Simulation summary

Q: What does HSE06 give for Li2Sn3O7 (Pnma)?
A: The calculated band gap is 3.8 eV.